Formula	Space group	System	Functional	Remark	Result
molybdenum (Mo)	Im-3m	Cu-C pair (Cu on Mo's site and interstitial C), supercell with 108 lattice sites	RPBE on rescaled r²SCAN geometries	not checked against measurements; the interaction reaches far, so further shells and periodic images may matter	binding energy of the lowest-energy configuration found (positive = attractive) 0.629 eV
α-cristobalite SiO2(101) with 4.9 single silanols per nm²	-	reaction Y-O-H* + ZnEt2 → Y-O-ZnEt* + C2H6 (next cycle's ligand exchange; following O-H* + YCp3 → O-Y(C5H5)2* + CpH and then O-Y(C5H5)2* + H2O → O-Y(C5H5)(OH)* + CpH and then O-Y(C5H5)(OH)* + H2O → O-Y(OH)2* + CpH; the grafted Y is bonded to three O and one OH of the surface), 1.63 nm² cell	r²SCAN+rVV10	a surface group had already gained or lost an atom, unlike in the equation; the reference surface relaxed to a lower form; the starting fragment isn't quite the equation's	saddle-point distance R(H···C) of the bond formed in the reaction 1.43 Å; saddle-point distance R(Zn···O) of the bond formed in the reaction 1.96 Å; TS bond length of the scissile O-H bond 1.25 Å; TS bond length of the scissile Zn-C bond 2.19 Å; TS imaginary frequency (lower bound) 1393 cm-1
thermal ALD of MoSi2 on Mo/Si-terminated tetragonal MoSi2(110) from MoOCl4, then SiH3CH3	-	doses: 10 Pa for 2 s then 100 Pa for 10 s, with 5 s purges	a mean-field microkinetic model on rev-vdW-DF2 (worse than guessing on published processes)	this model missed its lab check; some by-products' volatility is assumed; rests on which adsorbates are assumed to crowd each other; the precursor may go on decomposing, so the real window may end far lower; by-products leave only because the model's crowding weakens their binding; a dose's limit may be the assumed depth at some temperatures	minimum ALD-window substrate temperature (50–400 °C scanned) 375 °C; high-temperature end of the ALD window for a scan from 50 to 400 °C 400 °C
solid Tl(C12H28NP2S2) (C12H28NP2S2 has SMILES CC(C)P(=S)(N=P([S-])(C(C)C)C(C)C)C(C)C)	-	molecular solid, P-1, 2 f.u. per primitive cell	r²SCAN+rVV10//rev-vdW-DF2	the same calculation in rev-vdW-DF2 missed its lab check on differences between like compounds	E_sub (no ZPE or thermal corrections) 156.3 kJ mol⁻¹; latent heat of sublimation at 298 K 152.9 kJ mol⁻¹